AlGa5N6 in Cm, no. 8; GGA-PBE; harmonic average of the effective mass of holes over crystal directions: 0.452 m_e